Computed values

Task: estimate the r2SCAN result for monoclinic In₉Co₂ (P2₁/c).
Answer: volume per atom 21.1 A^3/atom

Q: What does r2SCAN give for orthorhombic TiCuY₂S₅ (Cmc2₁)?
A: The second-order elastic constant C44 is 45.0 GPa, the second-order elastic constant C55 is 52.9 GPa and the second-order elastic constant C66 is 40.1 GPa.

Q: What does r2SCAN give for rhombohedral In₂Cd₂Pd₃ (R-3m)?
A: The closest Pd–In contact distance is 2.69 Å and the closest Pd–Cd contact distance is 2.78 Å.

Q: What does r2SCAN give for hexagonal Y₄C₂TeSe (P-6m2)?
A: The opaque-surface solar absorptance α_sol is 67 %, the T_lum (film thickness 10 nm) is 42 %, the width of the hyperbolic region is 0.00 eV and the average interband contribution to Im(ε) in the 800–2500 nm range is 4.4.